Computed values

crystal; symmetry; case; theory; remark; net magnetic moment [μB per atom]
cubic Cr₂AuSe₄; Fd-3m, No. 227; -; WC; -; 0.8
trigonal ZrMo₃S₅Te₃; P3m1, No. 156; -; HSE06+D3(BJ); -; 0.1
monoclinic LiSc₂OsO₆; P2₁/c, No. 14; (001)-plane biaxial strain: +1.5%; r2SCAN; -; 0.3
VTe2; P63mc; -; LDA; -; 0.3
Ba3FeSn2O9; P-3m1; at 10 GPa; AM05; -; 0.3
MnIr3; I4/mmm; spins 120° spiral; HSE06; -; 0.0
tetragonal WIrNi₂; I4/mmm, No. 139; in the WCoNi₂ lattice; r2SCAN; -; 0.0
monoclinic Cr₂ZrS₄; C2/m, No. 12; magnetic moments reversed on every other (010) plane; vdW-DF2; -; 0.0
V2MoSe6; P-6m2; -; HSE06; -; 0.2
monoclinic Cr₂Ti₃O₈; C2/m, No. 12; in the Cu₂Ti₃O₈ lattice; PBEsol; -; 0.6
cubic Hf₂CoMg; F-43m, No. 216; -; PBEsol; -; 0.2
rhodochrosite (MnCO₃); R-3c, No. 167; +1% strain applied along the [0001] axis; mBJ; -; 0.0
Heusler LuNi2Sn; Fm-3m; on the lattice of UNi2Sn; rSCAN; -; 0.0
hexagonal TiCr₂AlC₂; P6₃/mmc, No. 194; under an applied pressure of 10 GPa; r2SCAN; -; 0.5
tetragonal MnSnGe; I4mm, No. 107; -; HSEsol; -; 1.1
tetragonal Ti₃Cu₄; I4/mmm, No. 139; -0.75% strain applied along the [110] axis; PBEsol; -; 0.0
tetragonal NpCuPO; P4/nmm, No. 129; under uniaxial strain of +2.4% in the [001] direction, other dimensions fixed; HSE06; -; 0.8
tetragonal RuNiSi; P4/nmm, No. 129; in the PtNiSi lattice; r2SCAN; -; 0.5
monoclinic C₅H₁₃Cl₃N₂Mn; P2₁, No. 4; -; PBEsol+SOC; -; 0.2
GdNi4Ga2Al; R-3m; -; r2SCAN; -; 0.9
cubic IrCo₇; Fm-3m, No. 225; -; MS-B86bl; -; 1.7
FeS; P-6m2; at 12 GPa; LDA; not the ground state; 0.3
PuNi5; P6/mmm; -; r2SCAN; -; 1.1
tetragonal VFe₂Ni₃; P4/mmm, No. 123; (001)-plane biaxial strain: +1.6%; r2SCAN; -; 1.2